Simulation summary

monoclinic CaCdMgO₃ in C2/m by r2SCAN → average distance from Ca to its 4 nearest neighbors 2.258 Å